Simulation summary

compound & system & theory & average Zn–N bond length [Å] & shortest intermolecular d(C···H) [Å] & shortest intermolecular d(N···H) [Å] & nearest C–C distance between neighbouring molecules [Å] & shortest intermolecular d(Zn···C) [Å] \\
\hline
solid Zn(C9H7N2)2 (C9H7N2 has SMILES c1ccc(-c2ccc[n-]2)nc1) & molecular solid, space group P41212, 4 formula units in the primitive cell & rev-vdW-DF2 & 1.997 & 2.44 & 2.40 & 3.43 & 3.93 \\